1. In2GaAlSe4 (indium gallium aluminum selenide) [#5]: PBEsol bulk modulus B 25 GPa
2. NaZnSH [#166]: r2SCAN static dielectric constant 8.7
3. Ni2Ag3 [R-3m]: rev-vdW-DF2 electronic density of states near the Fermi level (within about 0.2 eV) 0.819 states/eV per atom, spin polarization near the Fermi level -29.38 %, highest spin moment of any atom 0.202 μB
4. V-W compound VW2 [#12]: PBEsol+DMFT largest persistent d-electron local moment in the paramagnet 0.116 μB, maximum equal-time d-shell moment 1.799 μB, m*/m_band 1.105